rock-salt GaN in Fm-3m, +1.5% biaxial strain in the (110) plane
functional: r²SCAN
lowest ω_opt(Γ) (< 0 if imaginary): 168.6 cm-1

Pt-Tl compound Pt5Tl in Cmmm, No. 65
functional: PBEsol
lowest ω_opt(Γ) (< 0 if imaginary): 75.75 cm-1